Compound & Symmetry & Functional & Re(ε) at 633 nm & Optical dielectric constant (imaginary part, 633 nm) \\
\hline
CuAgAu$_2$ & P4/mmm, #123 & r2SCAN & -11 & 4.4 \\
Pd3Au8 & C2/m & r2SCAN & -7.1 & 14 \\